Computed values

transition-state theory on r2SCAN+rVV10 gives one H2O molecule in Al2SiO5 glass (at the migration bottleneck of one glass model, inside a ring with 6 Al, 3 Si and 9 O members, centred 1.45 Å from the nearest atom before gas insertion, tightest contact 1.65 Å from guest H to host O) (remark: not checked against measurements; a learned potential made the glass; bonds of the glass change; for the intact gas, which may also react with the glass; one of the path's saddles is unconfirmed, so the barrier may be too low; a lower path may be missing; uncertain by an order of magnitude or more; a real film may be far more permeable) a common logarithm of that cell's permeation coefficient in mol/(m s Pa) for a dilute gas at 200 °C of -25.7, a common logarithm of that cell's permeation coefficient in mol/(m s Pa) for a dilute gas at 400 °C of -22.9 and a common logarithm of that cell's permeation coefficient in mol/(m s Pa) for a dilute gas at 900 °C of -20.0.
hybrid DFT (HSE06) predicts that Cr at the Si position (Cr_{Si}) in 4H-silicon carbide (No. 186) (4H polytype, charge 0, spin 1, on the quasi-cubic site of Si, about C3v symmetry) has a combined contribution of all carbon atoms to the net spin magnetisation of -0.31 electrons, a combined contribution of all chromium atoms to the net spin magnetisation of 2.21 electrons and a combined contribution of all silicon atoms to the net spin magnetisation of 0.10 electrons.
RPBE//rev-vdW-DF2 gives the reaction Ni(iPr-amd)2* → Ni(CH3CH(CH3)NC(CH3)NC(CH3)CH3)(iPr-amd)* + H* on Al/Ni-terminated NiAl(110) precovered with 21.9 Ni per nm² (1.64 nm² cell, iPr-amd: N,N'-diisopropylacetamidinate) (remark: the barrier may be far too high, as the path may not begin at the reactant's lowest pose; the surface itself rearranges; the clean surface was searched harder than the layer; it binds differently on the clean surface) a difference in gas-referenced transition-state energy between the covered and clean surfaces (covered − clean) of -1.05 eV.
binary-encounter-Bethe (BEB) theory on Hartree-Fock orbitals with an ωB97M-V threshold gives gaseous LaCl3(NHMe2) (name: trichloro(dimethylamine)lanthanum) (remark: not checked against measurements; Hartree-Fock's electronic state may differ from DFT's) an electron-impact TICS at 100 eV of 21.2 Å², an electron-impact TICS at 200 eV of 16.6 Å², an electron-impact TICS at 500 eV of 9.59 Å² and an electron-impact TICS at 1000 eV of 5.77 Å².